Crystal, Space group, Theory, Result
Lu3NZn, Pm-3m, DFT (r2SCAN), formation energy -0.9 eV/atom
BiO4V, Cc, DFT (r2SCAN), net magnetic moment μ 0.0 μB/atom